ordered Ge0.375Si0.625 (Pm), -2.4% [100] uniaxial strain; GFN1-xTB (tight binding); energy relative to the unstrained cell 4.736 meV/atom; uniaxial stress, positive in tension -2.748 GPa